Relaxed structures from a DFT study of HI adsorbed on Si-terminated Mo3Si(110) precovered with 5.9 I per nm²

They can include metastable forms and reference structures, such as a clean host or a free molecule. Learned potentials proposed many of the starting structures, and made any amorphous part.

A slab (HI9Mo48Si24), relaxed in rev-vdW-DF2 with the first 32 atoms held:
82
Lattice="11.9807 0 0 -3.9936 11.2955 0 0 0 27.5" pbc="T T F"
Si 5.99 0 6
Si 9.984 1.412 6
Si 1.997 2.824 6
Si 5.99 4.236 6
Si -1.997 5.648 6
Si 1.997 7.06 6
Si 5.99 8.472 6
Si -1.997 9.884 6
Mo 0.499 0.706 6.865
Mo 3.494 0.706 6.865
Mo -0.499 3.53 6.865
Mo 8.486 3.53 6.865
Mo 4.493 6.354 6.865
Mo 7.488 6.354 6.865
Mo 0.499 9.178 6.865
Mo 3.494 9.178 6.865
Mo 7.987 0.706 7.729
Mo 5.99 2.118 7.729
Mo 3.994 3.53 7.729
Mo 1.997 4.942 7.729
Mo 0 6.354 7.729
Mo -1.997 7.766 7.729
Mo 7.987 9.178 7.729
Mo 5.99 10.589 7.729
Mo 1.498 2.118 8.594
Mo 10.483 2.118 8.594
Mo 6.489 4.942 8.594
Mo 9.485 4.942 8.594
Mo 2.496 7.766 8.594
Mo 5.491 7.766 8.594
Mo -1.498 10.589 8.594
Mo 1.498 10.589 8.594
Si 11.975 0 9.441
Si 3.993 1.418 9.441
Si 7.981 2.824 9.438
Si -0.002 4.243 9.439
Si 3.988 5.65 9.44
Si 7.985 7.066 9.44
Si -0.006 8.471 9.439
Si 3.992 9.89 9.438
Mo 9.419 0.627 10.324
Mo 6.542 0.794 10.323
Mo 5.425 3.451 10.325
Mo 2.548 3.618 10.318
Mo 1.431 6.274 10.327
Mo -1.446 6.442 10.324
Mo -2.562 9.1 10.324
Mo 6.542 9.266 10.325
Mo 1.998 0.706 11.127
Mo 0.004 2.12 11.124
Mo 9.985 3.529 11.123
Mo 7.988 4.942 11.123
Mo 5.989 6.351 11.124
Mo 3.997 7.769 11.122
Mo 1.996 9.177 11.123
Mo 0.001 10.591 11.125
Mo 4.386 1.953 12.134
Mo 7.617 2.279 12.124
Mo 0.391 4.766 12.13
Mo 3.617 5.091 12.123
Mo 8.378 7.595 12.127
Mo -0.376 7.926 12.125
Mo 4.385 10.419 12.127
Mo 7.613 10.746 12.127
Si 5.996 0.059 12.694
Si 9.933 1.387 12.695
Si 2.014 2.89 12.693
Si 5.936 4.208 12.7
Si -1.993 5.707 12.695
Si 1.943 7.041 12.694
Si 5.996 8.53 12.699
Si -2.051 9.857 12.698
I 11.219 0.448 14.839
I 7.255 3.261 14.829
I -0.676 4.802 14.838
I 3.212 6.129 14.825
I 7.301 7.613 14.838
I -0.758 8.91 14.84
I 3.314 10.456 14.837
I 3.339 1.935 14.867
H 4.382 3.53 16.877
I 4.902 4.437 18.145

A slab (HI9Mo48Si24), relaxed in rev-vdW-DF2 with the first 32 atoms held:
82
Lattice="11.9807 0 0 -3.9936 11.2955 0 0 0 27.5" pbc="T T F"
Si 5.99 0 6
Si 9.984 1.412 6
Si 1.997 2.824 6
Si 5.99 4.236 6
Si -1.997 5.648 6
Si 1.997 7.06 6
Si 5.99 8.472 6
Si -1.997 9.884 6
Mo 0.499 0.706 6.865
Mo 3.494 0.706 6.865
Mo -0.499 3.53 6.865
Mo 8.486 3.53 6.865
Mo 4.493 6.354 6.865
Mo 7.488 6.354 6.865
Mo 0.499 9.178 6.865
Mo 3.494 9.178 6.865
Mo 7.987 0.706 7.729
Mo 5.99 2.118 7.729
Mo 3.994 3.53 7.729
Mo 1.997 4.942 7.729
Mo 0 6.354 7.729
Mo -1.997 7.766 7.729
Mo 7.987 9.178 7.729
Mo 5.99 10.589 7.729
Mo 1.498 2.118 8.594
Mo 10.483 2.118 8.594
Mo 6.489 4.942 8.594
Mo 9.485 4.942 8.594
Mo 2.496 7.766 8.594
Mo 5.491 7.766 8.594
Mo -1.498 10.589 8.594
Mo 1.498 10.589 8.594
Si 11.975 0 9.44
Si 3.991 1.418 9.439
Si 7.981 2.824 9.439
Si -0.002 4.24 9.44
Si 3.987 5.647 9.44
Si 7.985 7.066 9.439
Si -0.007 8.471 9.44
Si 3.992 9.889 9.44
Mo 9.419 0.627 10.324
Mo 6.541 0.795 10.323
Mo 5.424 3.451 10.325
Mo 2.548 3.62 10.326
Mo 1.432 6.274 10.318
Mo -1.445 6.442 10.325
Mo -2.562 9.099 10.324
Mo 6.541 9.266 10.325
Mo 1.997 0.705 11.124
Mo 0.001 2.12 11.125
Mo 9.983 3.528 11.124
Mo 7.989 4.943 11.123
Mo 5.989 6.351 11.125
Mo 3.993 7.764 11.126
Mo 1.996 9.175 11.122
Mo 0.002 10.59 11.123
Mo 4.384 1.945 12.128
Mo 7.614 2.276 12.125
Mo 0.396 4.775 12.128
Mo 3.617 5.104 12.139
Mo 8.378 7.593 12.125
Mo -0.374 7.922 12.128
Mo 4.385 10.419 12.126
Mo 7.613 10.749 12.127
Si 5.997 0.057 12.696
Si 9.93 1.387 12.698
Si 2.003 2.883 12.698
Si 5.939 4.211 12.695
Si -1.991 5.706 12.697
Si 1.941 7.027 12.687
Si 5.996 8.53 12.697
Si -2.051 9.86 12.696
I 11.221 0.445 14.839
I 3.326 1.972 14.839
I 7.228 3.264 14.829
I -0.682 4.802 14.839
I 7.309 7.623 14.833
I -0.766 8.921 14.837
I 3.315 10.443 14.838
I 3.247 6.048 14.868
H 5.056 5.538 16.86
I 5.922 5.374 18.245

A slab (HI9Mo48Si24), relaxed in rev-vdW-DF2 with the first 32 atoms held:
82
Lattice="11.9807 0 0 -3.9936 11.2955 0 0 0 27.5" pbc="T T F"
Si 5.99 0 6
Si 9.984 1.412 6
Si 1.997 2.824 6
Si 5.99 4.236 6
Si -1.997 5.648 6
Si 1.997 7.06 6
Si 5.99 8.472 6
Si -1.997 9.884 6
Mo 0.499 0.706 6.865
Mo 3.494 0.706 6.865
Mo -0.499 3.53 6.865
Mo 8.486 3.53 6.865
Mo 4.493 6.354 6.865
Mo 7.488 6.354 6.865
Mo 0.499 9.178 6.865
Mo 3.494 9.178 6.865
Mo 7.987 0.706 7.729
Mo 5.99 2.118 7.729
Mo 3.994 3.53 7.729
Mo 1.997 4.942 7.729
Mo 0 6.354 7.729
Mo -1.997 7.766 7.729
Mo 7.987 9.178 7.729
Mo 5.99 10.589 7.729
Mo 1.498 2.118 8.594
Mo 10.483 2.118 8.594
Mo 6.489 4.942 8.594
Mo 9.485 4.942 8.594
Mo 2.496 7.766 8.594
Mo 5.491 7.766 8.594
Mo -1.498 10.589 8.594
Mo 1.498 10.589 8.594
Si 11.975 -0.001 9.44
Si 3.992 1.418 9.439
Si 7.981 2.823 9.439
Si -0.002 4.241 9.44
Si 3.988 5.648 9.44
Si 7.986 7.065 9.439
Si -0.006 8.471 9.439
Si 3.991 9.889 9.44
Mo 9.419 0.627 10.321
Mo 6.542 0.795 10.326
Mo 5.425 3.451 10.324
Mo 2.548 3.618 10.324
Mo 1.432 6.275 10.324
Mo -1.445 6.442 10.324
Mo -2.562 9.099 10.323
Mo 6.542 9.266 10.324
Mo 1.996 0.704 11.124
Mo 0.001 2.118 11.125
Mo 9.984 3.527 11.124
Mo 7.989 4.942 11.124
Mo 5.99 6.352 11.123
Mo 3.996 7.767 11.124
Mo 1.996 9.174 11.123
Mo 0.001 10.59 11.124
Mo 4.385 1.948 12.127
Mo 7.615 2.277 12.129
Mo 0.393 4.772 12.128
Mo 3.62 5.1 12.128
Mo 8.379 7.592 12.126
Mo -0.374 7.923 12.128
Mo 4.39 10.421 12.124
Mo 7.611 10.746 12.13
Si 5.993 0.057 12.695
Si 9.93 1.38 12.695
Si 2.004 2.883 12.697
Si 5.937 4.21 12.696
Si -1.99 5.705 12.695
Si 1.944 7.034 12.697
Si 5.998 8.531 12.698
Si -2.05 9.858 12.695
I 3.324 1.978 14.84
I 7.231 3.271 14.839
I -0.674 4.802 14.84
I 3.243 6.104 14.84
I 7.327 7.615 14.833
I -0.761 8.92 14.839
I 3.3 10.459 14.831
I 11.245 0.448 14.85
I 5.815 9.867 18.046
H 5.393 9.374 19.543

A slab (HI9Mo48Si24), relaxed in rev-vdW-DF2 with the first 32 atoms held:
82
Lattice="11.9807 0 0 -3.9936 11.2955 0 0 0 27.5" pbc="T T F"
Si 5.99 0 6
Si 9.984 1.412 6
Si 1.997 2.824 6
Si 5.99 4.236 6
Si -1.997 5.648 6
Si 1.997 7.06 6
Si 5.99 8.472 6
Si -1.997 9.884 6
Mo 0.499 0.706 6.865
Mo 3.494 0.706 6.865
Mo -0.499 3.53 6.865
Mo 8.486 3.53 6.865
Mo 4.493 6.354 6.865
Mo 7.488 6.354 6.865
Mo 0.499 9.178 6.865
Mo 3.494 9.178 6.865
Mo 7.987 0.706 7.729
Mo 5.99 2.118 7.729
Mo 3.994 3.53 7.729
Mo 1.997 4.942 7.729
Mo 0 6.354 7.729
Mo -1.997 7.766 7.729
Mo 7.987 9.178 7.729
Mo 5.99 10.589 7.729
Mo 1.498 2.118 8.594
Mo 10.483 2.118 8.594
Mo 6.489 4.942 8.594
Mo 9.485 4.942 8.594
Mo 2.496 7.766 8.594
Mo 5.491 7.766 8.594
Mo -1.498 10.589 8.594
Mo 1.498 10.589 8.594
Si 11.975 0 9.44
Si 3.992 1.417 9.44
Si 7.981 2.823 9.439
Si -0.002 4.241 9.44
Si 3.988 5.647 9.441
Si 7.986 7.065 9.44
Si -0.006 8.472 9.438
Si 3.991 9.89 9.44
Mo 9.419 0.626 10.324
Mo 6.543 0.795 10.328
Mo 5.426 3.452 10.324
Mo 2.547 3.618 10.324
Mo 1.431 6.275 10.324
Mo -1.445 6.443 10.323
Mo -2.562 9.099 10.323
Mo 6.542 9.265 10.32
Mo 1.995 0.704 11.125
Mo 0.001 2.118 11.125
Mo 9.983 3.526 11.124
Mo 7.988 4.941 11.124
Mo 5.991 6.353 11.125
Mo 3.997 7.768 11.123
Mo 1.996 9.173 11.122
Mo -0.001 10.589 11.123
Mo 4.383 1.949 12.125
Mo 7.618 2.28 12.129
Mo 0.394 4.772 12.127
Mo 3.619 5.1 12.127
Mo 8.379 7.597 12.13
Mo -0.372 7.925 12.128
Mo 4.39 10.418 12.124
Mo 7.609 10.74 12.13
Si 5.987 0.056 12.693
Si 9.933 1.382 12.697
Si 2.003 2.883 12.698
Si 5.936 4.211 12.696
Si -1.99 5.705 12.692
Si 1.945 7.035 12.697
Si 6.005 8.534 12.695
Si -2.051 9.857 12.697
I 11.223 0.432 14.849
I 3.322 1.978 14.84
I 7.228 3.266 14.838
I -0.68 4.806 14.837
I 3.242 6.112 14.839
I -0.753 8.92 14.838
I 3.28 10.468 14.824
I 7.354 7.566 14.851
H 6.071 9.08 16.862
I 5.163 9.232 18.216
